Simulation summary

orthorhombic nickel monosilicide (Pnma), MnP-type structure, axes b < a < c, in compression along [100], other stresses relaxed by DFT-r2SCAN => d(Ni–Ni) of the most stretched bond at a compressive strain of 10% 2.808 Å, d(Ni–Ni) of the most stretched bond at a compressive strain of 12% 2.850 Å, d(Ni–Ni) of the most stretched bond at a compressive strain of 12.5% 2.912 Å, d(Ni–Ni) of the most stretched bond at a compressive strain of 12.8% 2.981 Å, d(Ni–Ni) of the most stretched bond at a compressive strain of 13% 3.194 Å, d(Ni–Ni) of the most stretched bond at a compressive strain of 14% 3.289 Å
cubic nickel monoaluminide (Pm-3m), in shear on (110) along [1-11], other stresses relaxed by DFT-r2SCAN => d(Ni–Ni) (most elongated Ni–Ni bond, shear strain γ = 31.5%) 3.485 Å, d(Ni–Ni) (most elongated Ni–Ni bond, shear strain γ = 33.9%) 3.525 Å, d(Ni–Ni) (most elongated Ni–Ni bond, shear strain γ = 35%) 3.543 Å, d(Ni–Ni) (most elongated Ni–Ni bond, shear strain γ = 36.8%) 3.571 Å, d(Ni–Ni) (most elongated Ni–Ni bond, shear strain γ = 38.5%) 3.597 Å